Computed values

NbI5 + TiCl4 → NbClI4 + TiCl3I TS (ligand exchange, gas phase), elementary reaction 2 of 2 in the spin-singlet route | ωB97X-D3(BJ) | magnitude of the imaginary frequency 30 cm-1 | I-Ti distance (additional bond between the two reactants) 2.79 Å | I-Ti Mayer bond order (additional bond between the two reactants) 0.67 | total Hirshfeld charge on the first reactant's atoms 0.23 e